DFT results

non-crystalline In–Ga–Zn oxide with [In]:[Ga]:[Zn] = 2:3:1, O atom (neighbours Ga at 1.88 Å (which has 5 O), Zn at 1.97 Å (4 O), Zn at 2.01 Å (4 O), Ga at 2.06 Å (5 O)), quenched structure 5, no defects, broadening of 1 eV, energy axis shifted so the ZnO peak matches experiment
functional: r²SCAN with half a core hole
remark: not checked against measurements; a learned potential made the glass
absolute height of the 1st of 4 peaks in the oxygen K-edge absorption spectrum: 1.25 Mb
σ_abs at O K-edge peak 2 of 4: 1.09 Mb
O K-edge NEXAFS cross section at the 3rd of 4 maxima: 0.78 Mb
O K-edge absorption cross section at the 4th of 4 peaks: 0.58 Mb

non-crystalline In–Ga–Zn oxide with [In]:[Ga]:[Zn] = 2:1:3, O atom (neighbours Zn at 1.93 Å (which has 4 O), Zn at 1.93 Å (4 O), Zn at 1.93 Å (4 O)), quenched structure 2, no defects, broadening of 1 eV, energy axis shifted so the ZnO peak matches experiment
functional: r²SCAN with half a core hole
remark: not checked against measurements; a learned potential made the glass
cross-section at the top of the only O K-edge NEXAFS peak: 1.49 Mb

low-density amorphous InGaZnO₄ (5.24 g/cm³), O atom (neighbours Ga at 1.85 Å (which has 4 O), Ga at 1.99 Å (5 O), In at 2.23 Å (6 O), In at 2.47 Å (5 O); 3.33 Å from the defect) at an O vacancy (charge +2; the missing O was bonded to 2 Ga and 1 Zn; nearest metals Zn at 2.3 Å, Ga at 2.5 Å, Ga at 2.7 Å, In at 3.3 Å and Ga at 3.8 Å), broadening of 1 eV, energy axis shifted so the ZnO peak matches experiment
functional: LAK with a full core hole on r²SCAN geometries
remark: not checked against measurements; a learned potential made the glass; includes a lasting rearrangement of the glass
absolute height of the 1st of 5 peaks in the oxygen K-edge absorption spectrum: 0.88 Mb
σ_abs at O K-edge peak 2 of 5: 0.84 Mb
O K-edge NEXAFS cross section at the 3rd of 5 maxima: 0.83 Mb
O K-edge absorption cross section at the 4th of 5 peaks: 0.66 Mb
O K-edge absorption cross section at the 5th of 5 peaks: 0.71 Mb

non-crystalline In–Ga–Zn oxide with [In]:[Ga]:[Zn] = 5:1:6, O atom (of a hydroxyl; neighbours In at 2.23 Å (which has 6 O), In at 2.30 Å (6 O), In at 2.48 Å (6 O); H at 0.974 Å; 0.97 Å from the defect) at interstitial H (charge +1; as a hydroxyl; nearest metals In at 2.6 Å, Zn at 2.7 Å, In at 2.8 Å, In at 2.8 Å and Ga at 2.9 Å), broadening of 1 eV, energy axis shifted so the ZnO peak matches experiment
functional: r²SCAN with a full core hole
remark: not checked against measurements; a learned potential made the glass
absolute height of the 1st of 3 peaks in the oxygen K-edge absorption spectrum: 1.28 Mb
σ_abs at O K-edge peak 2 of 3: 1.10 Mb
O K-edge NEXAFS cross section at the 3rd of 3 maxima: 0.39 Mb

a-In-Ga-O (cation ratio In:Ga = 2:1), O atom (neighbours Ga at 1.86 Å (which has 4 O), Ga at 1.90 Å (5 O), In at 2.28 Å (6 O), In at 2.45 Å (6 O)), quenched structure 2, no defects, broadening of 1 eV, energy axis shifted so the ZnO peak matches experiment
functional: r²SCAN with half a core hole
remark: not checked against measurements; a learned potential made the glass
absolute height of the 1st of 2 peaks in the oxygen K-edge absorption spectrum: 1.14 Mb
σ_abs at O K-edge peak 2 of 2: 1.32 Mb

non-crystalline In–Ga–Zn oxide with [In]:[Ga]:[Zn] = 3:2:1, O atom (neighbours Ga at 1.88 Å (which has 4 O), Ga at 1.88 Å (4 O), Ga at 2.05 Å (5 O)), quenched structure 3, no defects, broadening of 1 eV, energy axis shifted so the ZnO peak matches experiment
functional: r²SCAN with a full core hole
remark: not checked against measurements; a learned potential made the glass
absolute height of the 1st of 2 peaks in the oxygen K-edge absorption spectrum: 0.93 Mb
σ_abs at O K-edge peak 2 of 2: 0.98 Mb

amorphous Ga-Zn oxide (Ga:Zn = 2:1), mean spectrum of 8 random O atoms, defect-free, quenched sample 7, 1 eV broadening, energy scale calibrated to ZnO's measured peak
functional: r²SCAN with a full core hole
remark: not checked against measurements; a learned potential made the glass
cross-section at the top of the only O K-edge NEXAFS peak: 1.06 Mb

non-crystalline In–Ga–Zn oxide with [In]:[Ga]:[Zn] = 2:1:1, O atom (neighbours In at 2.07 Å (which has 5 O), In at 2.13 Å (6 O), In at 2.24 Å (6 O), In at 2.29 Å (5 O)), quenched structure 5, no defects, broadening of 1 eV, energy axis shifted so the ZnO peak matches experiment
functional: r²SCAN with half a core hole
remark: not checked against measurements; a learned potential made the glass
absolute height of the 1st of 3 peaks in the oxygen K-edge absorption spectrum: 1.13 Mb
σ_abs at O K-edge peak 2 of 3: 0.87 Mb
O K-edge NEXAFS cross section at the 3rd of 3 maxima: 0.83 Mb

a-In-Ga-O (cation ratio In:Ga = 1:5), O atom (neighbours Ga at 1.87 Å (which has 5 O), Ga at 1.94 Å (5 O), In at 2.08 Å (5 O)), quenched structure 6, no defects, broadening of 1 eV, energy axis shifted so the ZnO peak matches experiment
functional: r²SCAN with a full core hole
remark: not checked against measurements; a learned potential made the glass
absolute height of the 1st of 4 peaks in the oxygen K-edge absorption spectrum: 0.80 Mb
σ_abs at O K-edge peak 2 of 4: 0.76 Mb
O K-edge NEXAFS cross section at the 3rd of 4 maxima: 0.72 Mb
O K-edge absorption cross section at the 4th of 4 peaks: 0.71 Mb

amorphous In-Ga-Zn oxide (In:Ga:Zn = 10:1:1), O atom (of a hydroxyl; neighbours Zn at 1.99 Å (which has 5 O), In at 2.25 Å (6 O), In at 2.33 Å (5 O); H at 0.988 Å; 0.99 Å from the defect) at interstitial H (charge +1; as a hydroxyl; nearest metals Zn at 2.5 Å, In at 2.8 Å, In at 2.9 Å, In at 2.9 Å and In at 3.0 Å), 1 eV broadening, energy scale calibrated to ZnO's measured peak
functional: r²SCAN with half a core hole
remark: not checked against measurements; a learned potential made the glass
absolute height of the 1st of 2 peaks in the oxygen K-edge absorption spectrum: 0.60 Mb
σ_abs at O K-edge peak 2 of 2: 1.52 Mb

a-In-Zn-O (cation ratio In:Zn = 2:1), O atom (of a hydroxyl; neighbours In at 2.13 Å (which has 6 O), In at 2.16 Å (6 O); H at 0.992 Å; 0.99 Å from the defect) at interstitial H (charge +1; as a hydroxyl; nearest metals In at 2.6 Å, In at 2.7 Å, In at 3.0 Å, In at 3.1 Å and In at 3.1 Å), broadening of 1 eV, energy axis shifted so the ZnO peak matches experiment
functional: r²SCAN with a full core hole
remark: not checked against measurements; a learned potential made the glass; includes a lasting rearrangement of the glass
absolute height of the 1st of 2 peaks in the oxygen K-edge absorption spectrum: 0.64 Mb
σ_abs at O K-edge peak 2 of 2: 1.47 Mb

amorphous Ga₂O₃, O atom (of a hydroxyl; neighbours Ga at 1.89 Å (which has 4 O), Ga at 1.92 Å (4 O); H at 0.973 Å; 0.97 Å from the defect) at interstitial H (charge +1; as a hydroxyl; nearest metals Ga at 2.4 Å, Ga at 2.5 Å, Ga at 2.7 Å, Ga at 3.0 Å and Ga at 3.5 Å), broadening of 1 eV, energy axis shifted so the ZnO peak matches experiment
functional: LAK with a full core hole on r²SCAN geometries
remark: not checked against measurements; a learned potential made the glass; includes a lasting rearrangement of the glass
absolute height of the 1st of 2 peaks in the oxygen K-edge absorption spectrum: 1.70 Mb
σ_abs at O K-edge peak 2 of 2: 1.16 Mb

amorphous In-Zn oxide (In:Zn = 1:2), O atom (neighbours Zn at 1.93 Å (which has 4 O), Zn at 1.94 Å (4 O), Zn at 2.01 Å (5 O), Zn at 2.46 Å (4 O)), defect-free, quenched sample 7, rearranged to a lower form, 1 eV broadening, energy scale calibrated to ZnO's measured peak
functional: r²SCAN with half a core hole
remark: not checked against measurements; a learned potential made the glass
absolute height of the 1st of 3 peaks in the oxygen K-edge absorption spectrum: 1.03 Mb
σ_abs at O K-edge peak 2 of 3: 0.97 Mb
O K-edge NEXAFS cross section at the 3rd of 3 maxima: 0.66 Mb

a-In-Ga-O (cation ratio In:Ga = 1:2), O atom (neighbours Ga at 1.80 Å (which has 4 O), Ga at 1.86 Å (4 O), In at 2.22 Å (5 O)), quenched structure 8, no defects, broadening of 1 eV, energy axis shifted so the ZnO peak matches experiment
functional: r²SCAN with a full core hole
remark: not checked against measurements; a learned potential made the glass
absolute height of the 1st of 2 peaks in the oxygen K-edge absorption spectrum: 0.90 Mb
σ_abs at O K-edge peak 2 of 2: 1.02 Mb

a-Ga-Zn-O (cation ratio Ga:Zn = 1:1), O atom (neighbours Zn at 1.93 Å (which has 4 O), Ga at 1.95 Å (4 O), Zn at 2.07 Å (4 O), Zn at 2.16 Å (4 O)), quenched structure 8, no defects, broadening of 1 eV, energy axis shifted so the ZnO peak matches experiment
functional: r²SCAN with half a core hole
remark: not checked against measurements; a learned potential made the glass
cross-section at the top of the only O K-edge NEXAFS peak: 1.45 Mb

a-Ga-Zn-O (cation ratio Ga:Zn = 5:1), O atom (neighbours Ga at 1.86 Å (which has 5 O), Zn at 1.96 Å (5 O), Zn at 1.97 Å (4 O), Ga at 2.14 Å (5 O)), quenched structure 1, no defects, broadening of 1 eV, energy axis shifted so the ZnO peak matches experiment
functional: r²SCAN with a full core hole
remark: not checked against measurements; a learned potential made the glass
absolute height of the 1st of 3 peaks in the oxygen K-edge absorption spectrum: 1.22 Mb
σ_abs at O K-edge peak 2 of 3: 0.88 Mb
O K-edge NEXAFS cross section at the 3rd of 3 maxima: 0.77 Mb

amorphous In-Ga-Zn oxide (In:Ga:Zn = 1:3:2), O atom (of a hydroxyl; neighbours Ga at 1.88 Å (which has 5 O), Zn at 1.96 Å (4 O); H at 1.002 Å; 1.0 Å from the defect) at interstitial H (charge +1; as a hydroxyl; nearest metals Zn at 2.3 Å, Ga at 2.3 Å, Zn at 2.8 Å, Ga at 2.9 Å and Ga at 3.0 Å), 1 eV broadening, energy scale calibrated to ZnO's measured peak
functional: r²SCAN with half a core hole
remark: not checked against measurements; a learned potential made the glass; includes a lasting rearrangement of the glass
cross-section at the top of the only O K-edge NEXAFS peak: 1.61 Mb

a-Ga-Zn-O (cation ratio Ga:Zn = 1:2), O atom (neighbours Zn at 1.86 Å (which has 3 O), Ga at 1.87 Å (4 O), Ga at 1.97 Å (4 O); 2.21 Å from the defect) at an O vacancy (charge +2; the missing O was bonded to 1 Ga and 3 Zn; nearest metals Ga at 2.1 Å, Zn at 2.2 Å, Zn at 2.4 Å, Zn at 3.1 Å and Zn at 3.1 Å), broadening of 1 eV, energy axis shifted so the ZnO peak matches experiment
functional: LAK with a full core hole on r²SCAN geometries
remark: not checked against measurements; a learned potential made the glass
absolute height of the 1st of 3 peaks in the oxygen K-edge absorption spectrum: 1.14 Mb
σ_abs at O K-edge peak 2 of 3: 1.01 Mb
O K-edge NEXAFS cross section at the 3rd of 3 maxima: 0.46 Mb

non-crystalline In–Ga–Zn oxide with [In]:[Ga]:[Zn] = 1:3:6, O atom (neighbours Zn at 2.03 Å (which has 4 O), In at 2.08 Å (5 O), Zn at 2.09 Å (5 O), In at 2.20 Å (6 O)), quenched structure 5, no defects, broadening of 1 eV, energy axis shifted so the ZnO peak matches experiment
functional: LAK with a full core hole on r²SCAN geometries
remark: not checked against measurements; a learned potential made the glass
absolute height of the 1st of 2 peaks in the oxygen K-edge absorption spectrum: 0.92 Mb
σ_abs at O K-edge peak 2 of 2: 0.71 Mb

amorphous In-Zn oxide (In:Zn = 5:1), O atom (neighbours Zn at 2.11 Å (which has 5 O), Zn at 2.16 Å (4 O), In at 2.17 Å (5 O), In at 2.18 Å (3 O); 2.62 Å from the defect) at an O vacancy (charge 0; the missing O was bonded to 2 In and 1 Zn; nearest metals In at 1.2 Å, In at 2.1 Å, Zn at 2.2 Å, Zn at 3.1 Å and In at 3.4 Å), 1 eV broadening, energy scale calibrated to ZnO's measured peak
functional: LAK with a full core hole on r²SCAN geometries
remark: not checked against measurements; a learned potential made the glass
absolute height of the 1st of 4 peaks in the oxygen K-edge absorption spectrum: 1.01 Mb
σ_abs at O K-edge peak 2 of 4: 0.82 Mb
O K-edge NEXAFS cross section at the 3rd of 4 maxima: 0.44 Mb
O K-edge absorption cross section at the 4th of 4 peaks: 0.52 Mb

amorphous In-Ga-Zn oxide (In:Ga:Zn = 1:2:1), O atom (of a hydroxyl; neighbours Ga at 1.90 Å (which has 4 O), Ga at 1.95 Å (5 O); H at 0.967 Å; 0.97 Å from the defect) at interstitial H (charge +1; as a hydroxyl; nearest metals Ga at 2.4 Å, Ga at 2.5 Å, Zn at 2.9 Å, In at 3.1 Å and Ga at 3.2 Å), 1 eV broadening, energy scale calibrated to ZnO's measured peak
functional: r²SCAN with a full core hole
remark: not checked against measurements; a learned potential made the glass
absolute height of the 1st of 2 peaks in the oxygen K-edge absorption spectrum: 1.42 Mb
σ_abs at O K-edge peak 2 of 2: 0.54 Mb

amorphous In₂O₃, O atom (neighbours In at 2.06 Å (which has 5 O), In at 2.12 Å (6 O), In at 2.15 Å (6 O); 3.86 Å from the defect) at an O vacancy (charge +2; the missing O was bonded to 4 In; nearest metals In at 2.1 Å, In at 2.1 Å, In at 2.6 Å, In at 3.0 Å and In at 3.5 Å), broadening of 1 eV, energy axis shifted so the ZnO peak matches experiment
functional: r²SCAN with a full core hole
remark: not checked against measurements; a learned potential made the glass
absolute height of the 1st of 3 peaks in the oxygen K-edge absorption spectrum: 0.98 Mb
σ_abs at O K-edge peak 2 of 3: 0.70 Mb
O K-edge NEXAFS cross section at the 3rd of 3 maxima: 0.77 Mb

amorphous Ga-Zn oxide (Ga:Zn = 1:5), O atom (neighbours Ga at 1.88 Å (which has 4 O), Zn at 1.99 Å (4 O), Zn at 2.00 Å (4 O), Zn at 2.08 Å (5 O)), defect-free, quenched sample 5, 1 eV broadening, energy scale calibrated to ZnO's measured peak
functional: LAK with a full core hole on r²SCAN geometries
remark: not checked against measurements; a learned potential made the glass
absolute height of the 1st of 3 peaks in the oxygen K-edge absorption spectrum: 1.20 Mb
σ_abs at O K-edge peak 2 of 3: 1.07 Mb
O K-edge NEXAFS cross section at the 3rd of 3 maxima: 0.45 Mb

a-In-Ga-O (cation ratio In:Ga = 3:1), O atom (neighbours Ga at 1.96 Å (which has 4 O), Ga at 1.97 Å (4 O), In at 2.17 Å (4 O); 2.24 Å from the defect) at an O vacancy (charge +2; the missing O was bonded to 3 In and 1 Ga; nearest metals Ga at 2.0 Å, In at 2.3 Å, In at 2.7 Å, In at 2.8 Å and In at 3.1 Å), broadening of 1 eV, energy axis shifted so the ZnO peak matches experiment
functional: r²SCAN with half a core hole
remark: not checked against measurements; a learned potential made the glass
absolute height of the 1st of 2 peaks in the oxygen K-edge absorption spectrum: 1.27 Mb
σ_abs at O K-edge peak 2 of 2: 0.57 Mb